amorphous indium gallium zinc oxide with an atomic ratio of In:Ga:Zn = 4:2:3, 16 Ga atoms, non-defective cell, melt-quench realization 3 by r2SCAN (remark: such values missed their lab check; a learned potential made the glass) → avg. ⁷¹Ga QCC magnitude (C_Q, all sites) 15.2 MHz, site-averaged magnitude of the ⁷¹Ga NMR quadrupolar coupling C_Q (12 sites with 4 O in the first coordination shell) 15.0 MHz, site-averaged magnitude of the ⁷¹Ga NMR quadrupolar coupling C_Q (4 sites with 5 O in the first coordination shell) 16.0 MHz
amorphous In-Ga-Zn oxide (In:Ga:Zn = 10:1:1), 6 Ga atoms, defect-free, quenched sample 3 by HSE06 on r2SCAN geometries (remark: such values missed their lab check; a learned potential made the glass) → avg. ⁷¹Ga QCC magnitude (C_Q, all sites) 12.3 MHz, site-averaged magnitude of the ⁷¹Ga NMR quadrupolar coupling C_Q (3 sites with 5 O in the first coordination shell) 11.3 MHz
amorphous form of InGaZnO4, 24 Ga atoms, non-defective cell, melt-quench realization 4 by LAK on r2SCAN geometries (remark: such values missed their lab check; a learned potential made the glass) → avg. ⁷¹Ga QCC magnitude (C_Q, all sites) 16.1 MHz, site-averaged magnitude of the ⁷¹Ga NMR quadrupolar coupling C_Q (17 sites with 4 O in the first coordination shell) 17.7 MHz, site-averaged magnitude of the ⁷¹Ga NMR quadrupolar coupling C_Q (5 sites with 5 O in the first coordination shell) 13.3 MHz
amorphous form of Ga2O3, 72 Ga atoms, non-defective cell, melt-quench realization 4 by r2SCAN with semicore states (remark: such values missed their lab check; a learned potential made the glass) → avg. ⁷¹Ga QCC magnitude (C_Q, all sites) 17.4 MHz, site-averaged magnitude of the ⁷¹Ga NMR quadrupolar coupling C_Q (34 sites with 4 O in the first coordination shell) 17.6 MHz, site-averaged magnitude of the ⁷¹Ga NMR quadrupolar coupling C_Q (33 sites with 5 O in the first coordination shell) 17.5 MHz, site-averaged magnitude of the ⁷¹Ga NMR quadrupolar coupling C_Q (5 sites with 6 O in the first coordination shell) 16.2 MHz